Computed values

* 3R-MoS2 (R3m), sheet, 5 layers: DFT (PBEsol) average electron effective mass 0.71 m0
* Ag2AlGaTe4 (I-4): DFT (PBE) average electron effective mass 0.07 m0
* monoclinic BiSbTe3 (P2/m): r2SCAN+D3(BJ) average electron effective mass 0.12 m0
* cubic AgLi4Na3Se4 (P-43m): DFT (PBE) average electron effective mass 0.22 m0
* orthorhombic AsGa2InP2 (Imm2): DFT (PBE) average electron effective mass 0.04 m0
* rhombohedral LiNaNbO6Ta (R3): DFT-LDA average electron effective mass 1.24 m0
* tetragonal HfO6Pb2Ti (I4/m): DFT (PBE) (remark: doubtful) average electron effective mass 0.87 m0
* orthorhombic SSe3TeZn5 (Imm2): DFT (PBE) average electron effective mass 0.12 m0
* Pb2ZrSnO6 (P4mm): RPBE average electron effective mass 0.43 m0
* monoclinic Al3AsB2GaP5 (Cm): WC average electron effective mass 0.31 m0
* rhombohedral CrCl3 (R-3), sheet, 2 layers: r2SCAN+rVV10 (remark: doubtful) average electron effective mass 5.12 m0
* monoclinic AlAs3GaIn3P2 (Cm): r2SCAN meta-GGA average electron effective mass 0.07 m0
* orthorhombic GeLi8O8Si (Amm2): DFT (PBEsol) average electron effective mass 0.63 m0
* monoclinic ordered Hf0.5Zr0.5O2 (C2/m), two-dimensional (2D) nanosheet, 2-layer slab: GLLB-SC average electron effective mass 1.64 m0
* trigonal InScSe3 (P3m1): optB88-vdW average electron effective mass 0.18 m0
* MoSeTe (Cm), sheet, 2 layers: r2SCAN+rVV10 (remark: doubtful) average electron effective mass 0.54 m0
* MgZnGe2O6 (Cm): DFT (PBE) average electron effective mass 0.23 m0
* orthorhombic BiISe (Pnma): r2SCAN meta-GGA average electron effective mass 0.33 m0
* cotunnite-type O2Zr: r2SCAN meta-GGA average electron effective mass 1.16 m0
* hexagonal AsKMg4O3 (P-6m2): DFT (PBE) average electron effective mass 0.17 m0
* monoclinic HfSSe (Cm), two-dimensional (2D) nanosheet, 2-layer slab: PBE+D3(BJ) (remark: doubtful) average electron effective mass 0.38 m0
* BiScSb2Se2Te4 (Pm): DFT (PBEsol) average electron effective mass 0.40 m0
* CsRb3H4 (Pm-3m): DFT (PBEsol) average electron effective mass 0.47 m0
* monoclinic ordered Sb2S1.5Se1.5 (P2/m): r2SCAN+D3(BJ) average electron effective mass 0.19 m0